Calculated properties

| formula | symmetry | functional | modulus of rigidity (G) [GPa] | E-modulus [GPa] |
|---|---|---|---|---|
| Y3GaSe2 | Immm | DFT (r2SCAN) | 46 | 114 |